First-principles data

Q: What does r²SCAN+D4 give for Cs2Al2SeS3 (space group Pm) (remark: doubtful: it includes the strain energy of another functional's geometry)?
A: The energy of mixing ΔE_mix (reference states: CsAlS₂ and CsAlSe₂, both in space group Ama2) is -4.540 meV atom⁻¹.

Task: estimate the vdW-DF2 result for Rh₃P₃I₅Cl (space group P31m, #157).
Answer: V/N 28.2 Å3/atom

Q: What does EAM (force field) give for CoNi₂ (space group I4/mmm, #139) (-0.5% biaxial strain parallel to (001)) (remark: without LO-TO splitting)?
A: The highest phonon wavenumber at q = 0 (without LO–TO splitting) is 264 cm^-1.

Q: What does PBEsol give for NaSrP (space group P6̄2m, #189)?
A: The electron effective mass m* is 0.19 mₑ.

Task: estimate the PBEsol result for CaCdSn (space group P63mc).
Answer: formation energy -0.57 eV/atom

Task: estimate the HSE06 result for Ta₂MoN₃ (space group R32, #155) (under uniaxial strain of +2% in the [0001] direction, other dimensions fixed).
Answer: lowest q = 0 optical phonon frequency ν_opt (minus sign if imaginary) 166.8 cm^-1

Task: estimate the r2SCAN result for Ti₆GaC (space group R3̄, #148) (remark: doubtful).
Answer: room-temperature resistivity 114.8 micro-ohm cm

Q: What does r2SCAN give for cubic GaN (-2.4% (001) biaxial strain, out-of-plane dimension fixed)?
A: The calculated E_gap is 2.40 eV.
Measurements on unstrained GaN (zincblende, F-43m) find a band gap of 3.3 eV (0 K).

Q: What does OFR2 give for Ti₂AlC MAX phase (space group P6₃/mmc, #194)?
A: The formation energy is -0.81 eV/atom.

Task: estimate the HSE06 result for ordered CuGaSe₀.₅Te₁.₅ (space group C2, #5).
Answer: lowest q = 0 optical phonon frequency ν_opt (minus sign if imaginary) 59.02 cm^-1

Q: What does HSE06+D3(BJ) give for Hf₂TaSe₄Te₂ (space group C2/m, #12)?
A: The formation energy is -1.09 eV/atom.

Task: estimate the LDA result for Rb₃OI (space group Pm3̄m, #221).
Answer: formation energy -1.45 eV/atom